crystal  space group  system  functional  remark  angle between the adjacent N–N and N–Si bonds [deg]
β-Si3N4  P63/m  interstitial O next to interstitial O, charge 0, C1 symmetry, atom: the defect's N, with 1 N and 1 Si as neighbours  r2SCAN  further local modes may be missing  135